Simulation summary

DFT (r2SCAN) run on Sr-Au-Bi compound Sr2Au7Bi in P-4m2, No. 115 finished: reflectance at 450 nm = 45 %, reflectance at 550 nm = 53 %, reflectance at 633 nm = 63 %, reflectance at 650 nm = 63 %
DFT (r2SCAN) run on Ca2MgPt4Si3 in P-4m2 finished: reflectance at 450 nm = 46 %, reflectance at 550 nm = 55 %, reflectance at 633 nm = 61 %, reflectance at 650 nm = 62 %